{"formula": "Zr10Ga3Sb3", "sg": "P-62m, hexagonal", "xc": "r2SCAN+rVV10", "shear modulus [GPa]": 66, "Young's modulus [GPa]": 167}
{"formula": "Hf2Re3Mn", "sg": "P6_3/mmc, hexagonal", "xc": "r²SCAN", "shear modulus [GPa]": 93, "Young's modulus [GPa]": 245}
{"formula": "Cu8Al15SbO32", "sg": "C2/m, monoclinic", "xc": "r2SCAN+U", "shear modulus [GPa]": 84, "Young's modulus [GPa]": 219}
{"formula": "Li3CuO3", "sg": "P4_2/mnm, tetragonal", "xc": "r2SCAN+U", "shear modulus [GPa]": 37, "Young's modulus [GPa]": 98}
{"formula": "Sc3CO2", "sg": "C2/m, monoclinic", "xc": "r²SCAN", "shear modulus [GPa]": 133, "Young's modulus [GPa]": 321}
{"formula": "Lu2Mo3O12", "sg": "C2/c", "xc": "r²SCAN", "shear modulus [GPa]": 39, "Young's modulus [GPa]": 101}
{"formula": "Cu7Ge3", "sg": "C2/m, monoclinic", "xc": "r²SCAN", "shear modulus [GPa]": 35, "Young's modulus [GPa]": 97}
{"formula": "Sn2Te3", "sg": "Pnma, orthorhombic", "xc": "r2SCAN+rVV10", "shear modulus [GPa]": 9, "Young's modulus [GPa]": 24}
{"formula": "SrRhPb", "sg": "Pnma, orthorhombic", "xc": "r²SCAN", "shear modulus [GPa]": 20, "Young's modulus [GPa]": 56}
{"formula": "Sc3MgN", "sg": "Pm-3m, cubic", "xc": "r²SCAN", "shear modulus [GPa]": 61, "Young's modulus [GPa]": 152}
{"formula": "barium hexafluorotitanate (BaTiF6)", "sg": "R-3m, rhombohedral", "xc": "r²SCAN", "shear modulus [GPa]": 27, "Young's modulus [GPa]": 70}
{"formula": "Lu2RuSn2", "sg": "Pbam, orthorhombic", "xc": "r²SCAN", "shear modulus [GPa]": 50, "Young's modulus [GPa]": 128}